DFT results

ZnTe (space group F-43m), Ge on Zn's site, in its lowest form at each charge by hybrid DFT (HSE06) (remark: not checked against measurements) -> principal value of the isotropic elastic dipole tensor, P, for q = +2 and EF = E_VBM (positive = expansive) 4.4 eV
c-BN, Heᵢ, lowest-energy structure on the migration pathway by DFT-PBEsol (remark: not checked against measurements) -> isotropic elastic dipole in charge state 0 (positive for lattice expansion) 9.5 eV
zinc-blende InP (space group F-43m), Se on P's site next to a vacancy of In, in its lowest form at each charge by hybrid DFT (HSE06) -> principal value of the isotropic elastic dipole tensor, P, for q = -2 and EF = E_VBM (positive = expansive) -6.3 eV
ZB GaAs, Beᵢ, lowest-energy structure on the migration pathway by hybrid DFT (HSE06) (remark: the same calculation in r2SCAN missed its lab check) -> principal value of the isotropic elastic dipole tensor, P, for q = +2 and EF = E_VBM (positive = expansive) 4.9 eV